DFT results

In4AlP4As in R3m, -1% biaxial strain in the (11-20) plane by DFT (PBEsol) → volume per atom 24.6 Å^3/atom
rhombohedral LiClF6 in R-3 by DFT (PBEsol) → volume per atom 14.2 Å^3/atom
RuCu3Al3 in R3m, +2% uniaxial strain along [11-20] by PET-MAD-S 1.6 (machine-learned potential) → volume per atom 13.6 Å^3/atom
CaMgTi4O10 in Amm2 by Hartree-Fock → volume per atom 14.1 Å^3/atom
tetragonal BaYMn4P4 in P4/mmm, under 3 GPa pressure by DFT (r2SCAN) → volume per atom 16.2 Å^3/atom
rhombohedral Sc2C3N6 in R-3c, under 2.5 GPa pressure by DFT (r2SCAN) → volume per atom 13.1 Å^3/atom
orthorhombic W2CoAg in Pmm2 by EAM (force field) → volume per atom 16.0 Å^3/atom
PtNiSi2 in Pm by DFT (r2SCAN) → volume per atom 13.5 Å^3/atom